Crystal  Case  Functional  Remark  Initial-state O 1s binding-energy shift (relative to its element's mean in the defect-free film) [eV]  Initial-state O 1s binding-energy shift (relative to the same atom without the defect) [eV]
non-crystalline InGaZnO₄ formed by cooling at 3 kelvin per picosecond  O atom (bonded to 2 In and 1 Ga; 3.22 Å from the defect) at an O vacancy (charge 0; the missing O was bonded to 2 In and 1 Zn; nearest metals Zn at 1.6 Å, In at 1.9 Å, In at 1.9 Å, Ga at 3.3 Å and Zn at 3.6 Å)  DFT-r2SCAN  not checked against measurements; a learned potential made the glass; with the core hole its sign may differ  0.05  0.02